* monoclinic Cs4Sn4BrCl11 (No. 6): rev-vdW-DF2 (remark: doubtful: the cell and its end members may not have kept one structure) formation energy referenced to the Pnma phases of CsSnBr3 and CsSnCl3 0.386 meV/atom